{"compound": "Lu2Ni3Si5", "space_group": "Ibam", "method": "DFT-r2SCAN", "mean atomic volume [A^3/atom]": 14.3}
{"compound": "perovskite CeFeO3", "method": "DFT-PBE", "max. atomic moment [μ_B]": 3.26, "net magnetization [T]": 0.00, "E(lowest non-FM order) − E(FM) [meV per magnetic atom]": -148}
{"compound": "barium tetraborate", "space_group": "Pmn21", "method": "DFT-r2SCAN", "mean atomic volume [A^3/atom]": 8.9}
{"compound": "MnNi", "space_group": "Pnma", "method": "r2SCAN with spin-orbit coupling in second variation", "μ_orb of the most magnetic atom (r2SCAN) [μ_B]": 0.010}
{"compound": "CuNI", "space_group": "Pnnm", "method": "DFT-r2SCAN", "D_calc [g cm⁻³]": 4.55, "energy relative to competing phases [meV atom⁻¹]": 11, "E_coh [eV/atom]": 3.45}
{"compound": "MgZr2H6", "space_group": "R-3m", "method": "DFT-r2SCAN", "mean atomic volume [A^3/atom]": 9.0}
{"compound": "Ba5La3As6", "space_group": "P1", "method": "DFT-r2SCAN", "magnetic moment [Bohr magnetons per atom]": 0.00}
{"compound": "ZrCCl8", "space_group": "P-1", "system": "spin-restricted", "method": "r2SCAN+rVV10", "D_calc [g cm⁻³]": 2.44, "E_coh [eV/atom]": 3.62}
{"compound": "YGe2", "space_group": "P6/mmm", "method": "DFT-r2SCAN", "mean atomic volume [A^3/atom]": 21.6}
{"compound": "Ba2Be2HfO6", "space_group": "C222", "method": "DFT-r2SCAN", "r2SCAN electronic dielectric constant": 3.64}
{"compound": "RbCrF3", "space_group": "P-62m", "method": "r2SCAN+U", "D_calc [g cm⁻³]": 3.60}
{"compound": "SrMnCl4", "space_group": "I41/a", "system": "element: Mn", "method": "PBEsol+U+V (U and V by linear response)", "maximum local magnetic moment (PBEsol+U+V) [μ_B]": 4.39}
{"compound": "MnVO3-II", "system": "double counting: following, kelvin: 600", "method": "PBEsol+DMFT at 600 K, paramagnetic", "DMFT bandgap E_g in the PM phase [eV]": 0.0, "largest dynamically screened local magnetic moment along a single axis in the paramagnetic phase (DMFT) [μ_B]": 4.8, "largest instantaneous local magnetic moment along one axis from DMFT [μ_B]": 4.84}
{"compound": "LiAsSe2", "space_group": "Pnma", "method": "DFT-r2SCAN", "r2SCAN electronic dielectric constant": 8.56}
{"compound": "Ba2EuNiTa2O9", "space_group": "P-3m1", "method": "r2SCANh", "magnetic moment [Bohr magnetons per atom]": 0.33}
{"compound": "LiFe2N2", "space_group": "Cc", "method": "DFT-r2SCAN", "formation energy [eV/atom]": -0.19}